Computed values

A surface Hf atom (bonded to 4 O and 2 F, and to Cl of the adsorbate; 1.0 Å below the adsorbate-free surface's top heavy atom) beside intact adsorbed HfCl4 on HfO₂(001) (monoclinic, fluorinated, bridging F: 7.6 nm⁻²) (surface concentration Γ = 0.95 nm⁻²) was studied in r2SCAN ΔSCF on r2SCAN+rVV10 geometries (remark: its lab check passed, but had no case like this; one of several forms of this termination; the surface is metastable, as it has a lower form; its calibration, in a metal, may not carry over; less sure for a transition metal in a compound), where its core-level Hf 4f7/2 binding energy (from the vacuum level of the adsorbate-free surface, calibrated to one measured line) equals 22.61 eV.